We ran an optimally tuned hybrid on K3PS4 (space group Pnma, no. 62) and found that its computed VBM–CBM gap is 5.34 eV.